formula, space group, system, method, remark, energy relative to the unstrained cell [meV/atom], "mean in-plane stress, positive in tension [GPa]"
IrCo, P63/mmc, +3.6% biaxial strain in the (0001) plane, PET-OMat-S (machine-learned potential), not the ground state, 49.57, 16.04